Computed values

rev-vdW-DF2 gives CCHCHCHC(ads) on Cu(111) a shortest C-Cu distance (adsorbate C, surface Cu) of 1.93 Å, a longest C-C bond length in the adsorbate of 1.40 Å and a longest carbon-hydrogen bond length in the adsorbate of 1.10 Å.